Simulation summary

With hybrid DFT (HSE06), we obtain for Ge2SbBiO5 in P3m1 a calculated band gap Eg of 0.00 eV.